Calculated properties

At the r2SCAN+SOC level, Ga substituting for Zn in CaMgZn2Al2 [P-3m1] (1 in 12) shows a DOS near EF (about ±0.4 eV) of 0.341 states/eV per atom.

At the r2SCAN level, the (010) surface of Mg2CdTe3 [Cc] (20.5 Å film) shows a conduction band minimum below the vacuum level of 3.47 eV.

At the r2SCAN level, lithium on the silver site in Mg4La5Ag [P4/mmm, #123] (1 in 4) shows a ΔE_sub of 0.68 eV.

At the r2SCAN level, a neutral oxygen vacancy (next to 3 Si) in CdGa2SiO6 [P-3m1, #164] (40-atom cell) shows an avg. 1NN radial relaxation around the defect (+ outward, − inward) of 0.017 Å and a largest atomic shift in the host crystal of 0.056 Å.

According to r2SCAN+D3(BJ), a neutral selenium vacancy (next to 3 Cu and 1 In) in Cu2InSe2S [Cc, #9] (36-atom cell, from the pure elements) has a formation enthalpy of 2.31 eV.

At the HSE06 level, a neutral niobium vacancy in Li3Ba2NbN4 [C2/c, #15] (60-atom cell) (remark: doubtful: a label or description may not fit the structure that was computed) shows a calculated largest energy gap near the Fermi level of 1.303 eV, a calculated gap between the highest occupied and lowest unoccupied levels of 0.952 eV, a total magnetic moment per cell of 5 μB and a largest local magnetic moment (spin contribution) of 0.936 μB.

According to r2SCAN, a (10-10)-oriented surface of Zr3Ni4Si2 [P-62m, #189] (10.9 Å film) has an avg. NN distance rNN of 2.448 Å, a distance between the top and bottom atomic planes of the slab of 9.496 Å and a minimum nearest-neighbour distance of 2.385 Å.

According to HSE06+D3, La2Bi2O4I3Br [I4mm, #107] has a calculated band gap Eg of 2.70 eV.